DFT results

Calculations on the reaction H2* → 2 H* on Rh(111) precovered with 11.9 F per nm² (1.01 nm² cell) with harmonic transition-state theory on optB88-vdW//rev-vdW-DF2 (remark: the same calculation in rev-vdW-DF2 missed its lab check on clean surfaces' barriers; the saddle has no imaginary mode on a rigid slab; the saddle is mainly another motion than the bond's breaking) yield a log10 of the forward rate constant in s⁻¹ at 200 °C of 4.9, a log10 of the forward rate constant in s⁻¹ at 300 °C of 6.2, a log10 of the forward rate constant in s⁻¹ at 400 °C of 7.2, a log10(k_rev/s⁻¹) at 300 °C, per site at unit coverages of 13.1 and a common logarithm of the reaction probability per surface collision from the gas phase at 300 °C, layer blocking not included of -6.7. With harmonic transition-state theory on r2SCAN+rVV10//rev-vdW-DF2, we obtain for the reaction Ir(hfac)* → Ir* + hfac* on Ir(100) (hfac: hexafluoroacetylacetonate) (remark: the same calculation in rev-vdW-DF2 missed its lab check on barriers; an earlier saddle may be higher; no saddle was found on the path) a log10 of the forward rate constant in s⁻¹ at 200 °C of 4.6, a log10 of the forward rate constant in s⁻¹ at 300 °C of 6.3, a log10 of the forward rate constant in s⁻¹ at 400 °C of 7.5 and a log10(k_rev/s⁻¹) at 300 °C, per site at unit coverages of 5.5. Calculations on the reaction Mo((CH3)3CN)2(N(CH3)2)2* → Mo((CH3)3CN)(N(CH3)2)2* + (CH3)3CN* on Mo(110) precovered with 2.3 (CH3)3CN per nm² (1.75 nm² cell) with harmonic transition-state theory on rev-vdW-DF2 (remark: this method missed its lab check on clean surfaces' barriers; may be too fast, as any rise to the separated fragments isn't counted) yield a log10 of the forward rate constant in s⁻¹ at 200 °C of 2.2, a log10 of the forward rate constant in s⁻¹ at 300 °C of 4.1 and a log10 of the forward rate constant in s⁻¹ at 400 °C of 5.4.